a-InGaZnO4 (cooling rate 3 K/ps), O atom (bonded to 3 In and 1 Zn at 1.97 to 2.29 Å), pristine, quenched model 1; HSE06 on r2SCAN geometries (remark: such values missed their lab check; a learned potential made the glass); C_Q(¹⁷O) 1.70 MHz